DFT results

We ran r2SCAN + T-matrix and Boltzmann transport on Sb(Ga) in beta-Ga2O3 (C2/m) (octahedral Ga site, neutral, 1e20 defects/cm³, averaged over directions) (remark: this method missed its lab check) and found that its κ_L (300 K, defect mass perturbation only) is 17.8 W/mK and its lattice thermal conductivity at room temperature with defect scattering from force-constant changes only is 14.2 W/mK.
We ran transition-state theory on HSE06-D3(BJ)//r2SCAN+rVV10 on the reaction O-H* + Ru(tmm)(CO)3 → O-Ru(CO)3(tmm·H)* (Ru(tmm)(CO)3 = tricarbonyl(trimethylenemethane)ruthenium) at a full inhibitor layer of acetic acid (bound by AcOH + OH* → C2H3O2* + H2O; 5.6 per nm²), less one molecule per cell, on Cu2O(100) slab with 5.6 bridge-bonded OH per nm² (native Cu oxide model) (1.43 nm² cell, gas at 10 Pa) (remark: not checked against measurements; other bonds change too; with estimated vibrations) and found that its log10 of the rate constant from the adsorbed state in s⁻¹ at 250 °C is -7.4.
When the reaction HCl + GeF3(OSiH3) → SiH3(OH) + GeF3Cl in aqueous solution (undissociated molecules at 1 mol/L in pure water, no explicit solvent) is calculated with LC-ωPBE-D3(BJ)/SMD//B3LYP-D4 (remark: checked against only a few measurements), the Δ_rG(25 °C) is -13.8 kJ mol⁻¹.
When a Ga atom (bonded to 4 O; 3.18 Å from the defect) at an O vacancy holding one H (charge -1; as H on metal; the missing O was bonded to 2 Ga and 2 Zn; nearest metals Zn at 1.3 Å, Zn at 1.6 Å, Ga at 2.3 Å, In at 2.8 Å and Ga at 3.2 Å) in amorphous InGaZnO4 cooled from the melt at 3 K/ps is calculated with HSE06 on r2SCAN geometries (remark: such values missed their lab check; a learned potential made the glass; it may ionize in a larger cell; metals trap two of the electrons, and in HSE06 such forms are almost never as stable as charge +1), the ⁷¹Ga QCC (C_Q) is 21.8 MHz.
We ran r2SCAN-D4//ωB97X-D3(BJ) on the reaction MoBr(CO)2(g) + e⁻ → MoBr(CO)⁻(g) + CO(g) (remark: not checked against measurements; a ground state's spin is unsure) and found that its E_th (thermochemical, 0 K) is -0.03 eV.
We ran rev-vdW-DF2//r2SCAN+rVV10 on the reaction O-[C3H9Si]* + Hf(OiPr)4 → O-Hf(OiPr)3* + [C3H9Si]OiPr (Hf(OiPr)4 = tetraisopropoxohafnium) at a full inhibitor layer of (dimethylamino)trimethylsilane (bound by SiMe3(NMe2) + H* → SiC3H9* + C2H7N; 2.8 per nm²) on OH-terminated amorphous SiO2 (4.1 OH nm⁻²) (1.45 nm² cell) (remark: not checked against measurements; one patch of a glass that a learned potential made; the separated products may be too high; the slab has a lower form) and found that its reaction energy to the fully separated products, referenced to the separated reactants is -0.18 eV.
We ran PBEsol ΔSCF on r2SCAN+rVV10 geometries on a Ru atom (in a molecule with no bond to the surface; bonded to 10 C) of intact adsorbed Ru(EtCp)2 on clean NiAl(110) (coverage 1.08 per nm²) (remark: not checked against measurements; the hole is probably overscreened in this small cell; a charge-transfer final state, so the main line may lie higher; less sure for a transition metal in a compound) and found that its core-level Ru 3d5/2 binding-energy shift (relative to Ru bonded to 10 C in gaseous Ru(EtCp)2, after adding the adsorbate-free surface's work function) is -0.53 eV.
We ran ωB97M-V/SMD//B3LYP-D4 on the intermediate in the aqueous cleavage of the Si-O bond of Si(OH)3-OSiH3 (a cluster model of SiO2) by water (1 further explicit water, in pure water, associative path; at this point: adduct) and found that its WBI(Si–O_leaving) is 0.57, its q_IAO(central Si) is 1.89 e and its IAO partial charge of the leaving oxygen atom is -1.05 e.
We ran rev-vdW-DF2 on a 5-layer stack of InSe in AbbA BccB CaaC AbbA BccB stacking (sites lettered from the bottom, anions in capitals) (remark: not checked against measurements) and found that its average electrostatic potential at the atoms of layer 2 relative to those of layer 1 (layers numbered from the bottom) is 14.7 mV, its average electrostatic potential at the atoms of layer 3 relative to those of layer 2 (layers numbered from the bottom) is -2.2 mV, its average electrostatic potential at the atoms of layer 4 relative to those of layer 3 (layers numbered from the bottom) is -7.3 mV and its average electrostatic potential at the atoms of layer 5 relative to those of layer 4 (layers numbered from the bottom) is -28.2 mV.
When the model's only In atom bonded to seven O in the amorphous In2O3 in a stack of amorphous HfO2 on amorphous In2O3 is calculated with PBEsol on HSE06 geometries (remark: atoms' shifts narrowly missed their lab check; one small model of the interface), the In 3d ΔBE (initial state) vs. the a-In2O3 interior average is -0.03 eV.
We ran r²SCAN on Si(Hf)-C(O) in monoclinic HfO2 (P21/c) (charge +3, at a 3-fold site of O, C1 symmetry, local vibrational mode: the highest of 2, mainly a stretch of O-C) (remark: its lab check passed, but had no case like this) and found that its ω_harm is 1256 cm⁻¹, its harmonic vibrational wavenumber after ¹²C → ¹³C isotopic substitution of the defect's C is 1225 cm⁻¹, its harmonic frequency with the defect's ²⁸Si replaced by ³⁰Si is 1255 cm⁻¹ and its harmonic LVM frequency with one ¹⁶O located 1.33 Å from the defect C replaced by ¹⁸O is 1234 cm⁻¹.
We ran r2SCAN+rVV10 on the reaction La* + F* + H(Me2amd)(g) → La(Me2amd)* + HF(g) (Me2amd = N,N'-dimethylacetamidinate) at a top La atom (originally bonded to 9 F) on (0001) surface of LaF3 (1.33 nm² cell) (remark: not checked against measurements) and found that its ligand uptake energy (negative = exothermic) is 0.91 eV.
We ran ωB97M-V//ωB97X-D3(BJ) on the gas-phase dissociative ionization e⁻ + Si2 → Si⁺ + Si + 2 e⁻ (parent molecule: disilicon) (remark: not checked against measurements) and found that its E_th (thermochemical, 0 K) is 11.23 eV.
When the aqueous conversion of [Cd(C2H6O7P2)(H2O)4] (octahedral, singlet, ligand bound by 2 phosphoryl O, protonated at alcohol O and phosphoryl O ×2) to [Cd(C2H6O7P2)(H2O)3] (trigonal bipyramidal, singlet, ligand bound by 2 phosphoryl O, protonated at alcohol O and phosphoryl O ×2) (balanced by liquid water; ligand, in any protonation state: 1-hydroxyethane-1,1-diphosphonate) is calculated with LC-ωPBE-D3(BJ)/SMD//B3LYP-D4 with no outer waters (remark: not checked against measurements), the standard Gibbs energy difference (products − reactants) at 25 °C is 1.1 kJ mol⁻¹.
When Mo(Si) in 4H-CSi (in its lowest form at each charge) is calculated with HSE (remark: not checked against measurements), the minimum principal component of the elastic dipole tensor, charge state +2, Fermi level at the valence band maximum (positive for expansion) is 0.3 eV, the median eigenvalue of P_ij for q = +2 and E_F = E_v (positive = lattice expansion) is 10.7 eV and the maximum principal elastic dipole, charge +2, E_F − E_VBM = 0 (positive for expansion) is 10.7 eV.
We ran scalar-relativistic r2SCAN on the Ru–Ag pair (neutral atoms, isolated) (lowest electronic state found, relative to the separate atoms) (remark: not checked against measurements) and found that its interaction potential at an internuclear distance of 0.8 Å is 566.3 eV, its interaction potential at an internuclear distance of 0.9 Å is 337.1 eV, its interaction potential at an internuclear distance of 1 Å is 207.9 eV, its interaction potential at an internuclear distance of 1.1 Å is 132.0 eV, its interaction potential at an internuclear distance of 1.2 Å is 85.23 eV and its interaction potential at an internuclear distance of 1.3 Å is 55.04 eV.
We ran PBEsol ΔSCF on r2SCAN+rVV10 geometries on a C atom (bonded to H, O and 2 C) of intact adsorbed iPrOH on bare Mo(110) (coverage 0.89 per nm²) and found that its C 1s core-level binding energy relative to E_F (calibrated against one experimental peak) is 286.70 eV.
When near-interface O vacancy in Al2O3/GaN(0001) (4.7 Å into the amorphous Al2O3 from interface 2, the N face, (000-1), of GaN against Al2O3, at a site bonded to 3 Al) is calculated with r²SCAN (remark: one site in one model; shallow levels aren't counted; includes a wider rearrangement of the stack; a lower structure may be missing), the energetically favoured charge state with E_F at the top of the GaN valence band is 2 e and the most stable defect charge when the Fermi energy is at the bottom of the GaN conduction band is 1 e.
When the gas-phase DEA reaction TeO2Cl + e⁻ → TeOCl⁻ + O is calculated with CCSD(T)//ωB97X-D3(BJ) (remark: not checked against measurements; a ground state's spin is unsure), the E_th (thermochemical, 0 K) is 0.11 eV.
We ran harmonic transition-state theory on rev-vdW-DF2 on the elementary step SiH3SiH* → SiH3* + SiH* on Si-terminated IrSi(011) (b < a < c setting) (remark: this method missed its lab check on barriers) and found that its log10 of the forward rate coefficient in s⁻¹ at 200 °C is 6.0, its log10 of the forward rate coefficient in s⁻¹ at 300 °C is 7.1, its log10 of the forward rate coefficient in s⁻¹ at 400 °C is 7.9 and its log10 k_b (s⁻¹ per site, unit coverages) at 300 °C is 0.1.
When the gas-phase dissociative electron attachment e⁻ + RhCl(CO) → Rh(CO)⁻ + Cl is calculated with CCSD(T)//ωB97X-D3(BJ) (remark: not checked against measurements; a ground state's spin is unsure), the E_th (thermochemical, 0 K) is 1.82 eV.
We ran ωB97X-D3(BJ) on gaseous Mo(CO)6 (name: hexacarbonylmolybdenum) and found that its charge on the Mo atom from Hirshfeld population analysis (HPA) is 0.18 e and its net charge on each carbonyl ligand from Hirshfeld population analysis is -0.03 e.
We ran transition-state theory on r2SCAN+rVV10 on methoxo(methyl)bis(methylcyclopentadienyl)hafnium adsorbed on a full inhibitor layer of (dimethylamino)trimethylsilane (bound by SiMe3(NMe2) → SiC5H14N* + ½ H2; 1.9 per nm²) on clean Ru(0001) surface (1.57 nm² cell, gas at 10 Pa) (remark: not checked against measurements; with estimated vibrations) and found that its log10(equilibrium coverage) of the molecularly adsorbed species at 250 °C, as a fraction of sites and with reactions neglected is -9.2.
We ran ωB97M-V//ωB97X-D3(BJ) on the breakup of the free negative ion SiH2Cl2⁻ into SiHCl2 and H⁻ fragments (remark: not checked against measurements) and found that its D(0 K) is 3.39 eV.